r2SCAN predicts that the (100) face of orthorhombic Tm-Ni-Ga compound TmNiGa (Pnma) (top layer Tm, then Ga) has a mean of the two principal surface stresses (tension positive) of 1.0 N/m. r2SCAN with HSE06 band edges predicts that a vanadium interstitial in orthorhombic scandium orthovanadate (ScVO4) (Cmcm) has a number of unpaired electrons in the +4 charge state of 1, a number of unpaired electrons in the +3 charge state of 2, a number of unpaired electrons in the +2 charge state of 3, a number of unpaired electrons in the +1 charge state of 4 and a number of unpaired electrons in the -1 charge state of 4. r2SCAN gives the (210) face of cubic potassium hydride (KH) (Fm-3m) (top layer a half layer of KH, then KH, from the bulk band edges) an electron affinity (EA) of 0.24 eV. r2SCAN with HSE06 band edges predicts that a promethium-on-indium substitution in orthorhombic Mg2InSbN4 (Pmn21) (Δμ from equilibrium with the host's decomposition products) has a formation energy (E_F = E_g/2) of 0.35 eV. r2SCAN with HSE06 band edges predicts that a carbon-on-bismuth substitution in tetragonal Zr-Pt-Ga-Bi compound Zr2Pt2GaBi (I-42d) (growth conditions giving the lowest defect formation energy) has a formation energy (E_F = E_g/2) of 5.23 eV. r2SCAN gives the (10-11) face of rhombohedral calcium palladium germanide (Ca2Pd3Ge) (R-3m) (top layer Pd, then Ca) a vacuum work function of 3.19 eV. r2SCAN predicts that Lu on Hf's site next to N on O's site in monoclinic HfO2 (P21/c) (remark: the host may rearrange around Lu_Hf–N_O(+3); the host may rearrange around Lu_Hf–N_O(+2)) has a (+3/+2) triple donor level above the valence band of 0.70 eV. r2SCAN with HSE06 band edges gives a beryllium-on-boron substitution in rhombohedral silver(I) orthoborate (Ag3BO3) (R-3c) (remark: further charges may be stable) a (0/−1) acceptor level above the valence band of 0.86 eV and a (0/−1) acceptor level below the conduction band of 1.35 eV. HSE06 gives a bismuth-on-strontium antisite defect in triclinic SrBi6O4(PO4)4 (P-1) a (+1/−1) transition level above the valence band of 3.97 eV and a (+1/−1) transition level below the conduction band of 0.96 eV. r2SCAN gives a random solid solution of Y0.75Gd1.25WO6 (P212121) a mean nearest-neighbor Gd–O bond distance of 2.37 Å and a mean nearest-neighbor Y–O bond distance of 2.34 Å. r2SCAN with HSE06 band edges gives a vanadium-on-magnesium substitution in orthorhombic MgB2C2 (Cmce) (Wyckoff 8d, x = 0.15, y = 0, z = 0, optimal growth conditions for forming this defect) a formation energy (E_F = E_g/2) of 1.14 eV. r2SCAN+rVV10 gives the (112) face of tetragonal SrBiS2F (P4/nmm) (top layer S (out of SrS), then Bi, a half layer of F, S, Sr (out of SrS) and SrS, from the bulk band edges) an electron affinity (EA) of 4.26 eV.